We ran MS-PBEl on a neutral missing Fe atom (VFe) in cubic TiFeCoGa in F-43m, cubic (32-atom host supercell) and found that its electronic DOS in a window of about ±0.4 eV centered on the Fermi energy is 0.324 states/eV per atom. We ran evGW0@r2SCAN on neutral antisite Si on the Ge sublattice (SiGe) in rhombohedral GeSi11 in R3, rhombohedral (48-atom host supercell) and found that its computed maximum bandgap in the neighbourhood of the Fermi energy is 0.954 eV and its computed energy gap between occupied and unoccupied states is 0.954 eV. When a neutral missing Sc atom (VSc) (14-fold site) in orthorhombic Sc5Ge2Te2 in Cmce, orthorhombic (36-atom cell, μ_i = μ_i(pure element)) is calculated with PBEsol, the defect formation energy is 1.8 eV. We ran r2SCAN on a neutral Pt-on-Al antisite (next to 4 Pt and 3 Ru) in Ru3Pt4NiAl4 in Cm (36-atom cell, from the pure elements) and found that its defect formation energy is 1.5 eV. We ran PBEsol on orthorhombic Zr3TiSe4 in Fdd2, orthorhombic and found that its electronic DOS in a window of about ±0.4 eV centered on the Fermi energy is 0.451 states/eV per atom. We ran mTASK on trigonal MgMn2O8 in P-3m1, trigonal and found that its computed band gap E_g is 2.3 eV. We ran HSEsol on a slab model of the (11-20) surface of MgCd2HgTe4 (~9 Å thick, outermost Te replaced by Se) and found that its computed direct band gap is 1.817 eV. We ran PBEsol+DMFT on a Mo atom occupying a Ru lattice site (MoRu) in cubic RuCuAl in F-43m, cubic (with 25% molybdenum) and found that its largest paramagnetic-state d-shell local moment at long times is 0.511 Bohr magnetons and its maximum instantaneous local moment of a d shell is 1.886 Bohr magnetons.